Simulation summary

CoSi2(111) without adsorbates, its outer trilayer consisting of one Co plane between two Si planes, surface Si atom (bonded to 3 Co and 3 Si, and to N of the adsorbate; level with the adsorbate-free surface's top heavy atom) beside intact adsorbed HNEt2, surface coverage 0.91 nm⁻² / r2SCAN+rVV10 / Si-Co bond length (min) 2.27 angstrom / longest Si–Co bond length 2.30 angstrom / min. Si-Si bond distance 2.59 angstrom / length of the longest silicon–silicon bond 2.60 angstrom / silicon–nitrogen bond distance to the adsorbate 1.97 angstrom